Simulation summary

F-terminated α-cristobalite SiO2(101) (4.9 F nm⁻²), etch step (*O)SiF3 + HF(g) + HF(g) → *OH + HF(g) + SiF4(g) (HF breaking the last Si-O back bond, with a second HF as the proton's relay; once the site has reacted with 2 HF), supercell cross-section 1.63 nm² by HSE06-D3(BJ)//r2SCAN+rVV10 (remark: r2SCAN+rVV10 missed its lab check on barriers) => saddle-point energy relative to the separated-reactant asymptote 0.54 eV, ΔE‡_rev (adsorbed products → TS) 1.18 eV
amorphous In-Ga-Zn oxide (In:Ga:Zn = 3:1:2), Zn atom (bonded to 4 O; to 5 O without the defect; 2.66 Å from the defect) at an O vacancy holding one H (charge -1; as H on metal; the missing O was bonded to 2 In and 2 Zn; nearest metals In at 1.3 Å, In at 1.7 Å, In at 2.8 Å, Zn at 3.8 Å and Ga at 3.8 Å) by r²SCAN (remark: not checked against measurements; a learned potential made the glass; metals trap two of the electrons, and in HSE06 such forms are almost never as stable as charge +1; without the cell's charged background, about 0.2 eV higher per unit of positive charge; with the core hole its sign may differ) => Zn 1s binding energy shift in the initial-state approximation, relative to the Zn mean in the pristine film 0.30 eV, change in the atom's initial-state Zn 1s binding energy on introducing the defect 0.27 eV
non-crystalline In-Ga oxide of metal composition In:Ga = 3:1, In atom (neighbours O at 2.15, 2.16, 2.18, 2.22, 2.22 and 2.27 Å; nearest metal In at 3.25 Å; 2.56 Å from the defect) at interstitial H (charge +1; as a hydroxyl; nearest metals In at 2.5 Å, In at 2.6 Å, In at 2.8 Å, In at 2.9 Å and In at 2.9 Å) by LAK on r2SCAN geometries (remark: such values missed their lab check, which had only other elements; a learned potential made the glass) => C_Q(¹¹⁵In) 150 MHz, η (EFG) 0.38
IGZO (P2/m, monoclinic), vanadium dopant on a gallium site, ordered cations, spin moment of 0 μB in the +2 charge state and 1 μB in the +1 charge state by HISS (remark: such values missed their lab check) => vertical emission energy for radiative capture of an electron by the defect in charge state +2 1.11 eV, vertical photoionization energy for electron emission from charge state +1 3.72 eV, vertical luminescence energy for valence-band hole capture, initial defect charge +1 0.32 eV, E_opt (vertical), hole photoionization to the valence band from charge +2 2.93 eV
wurtzite aluminum nitride, (O_N–V_Al) defect complex, in the q = -2 charge state by r²SCAN (remark: such values missed their lab check, which had only other elements) => Al 2p ΔBE (initial state, defective minus perfect crystal, 3-atom average at 2.3 Å from the defect center) -0.41 eV, Al 2p ΔBE (initial state, defective minus perfect crystal, 2-atom average at 3.2 Å from the defect center) -1.32 eV, Al 2p ΔBE (initial state, defective minus perfect crystal, 2-atom average at 3.3 Å from the defect center) -1.37 eV, Al 2p ΔBE (initial state, defective minus perfect crystal, 2-atom average at 3.7 Å from the defect center) -1.23 eV, Al 2p ΔBE (initial state, defective minus perfect crystal, 2-atom average at 4.0 Å from the defect center) -1.37 eV
ZrO2(001) (monoclinic, clean surface), etch step HBr(g) → Br (on 2 Zr) + H (on 1 O) (HBr splitting its H-Br bond, starting over Zr and O), supercell cross-section 1.07 nm² by rev-vdW-DF2//r2SCAN+rVV10 (remark: not checked against measurements; other bonds change too; the surface is metastable, as it has a lower form) => energy of the same dissociation (from the separated reactants to its lowest product found, which may be bonded otherwise than in the equation) -2.47 eV
wurtzite AlN with 4.17% B on the cation sublattice, (0001) thin film under -1% biaxial strain, one quasirandom Al46B2N48 supercell, monodomain state by r2SCAN+rVV10 => e33^clamped-ion -0.49 C m⁻², internal-strain term of e33 1.77 C m⁻², elastic stiffness coefficient C33, clamped-ion contribution 506 GPa
gas-phase reaction SiH3N(CH3)2 → SiHN(CH3)2 + H2 by CCSD(T)//PBE0-D3(BJ) (remark: not checked against measurements) => ΔH_rxn at 298 K 145.1 kJ mol⁻¹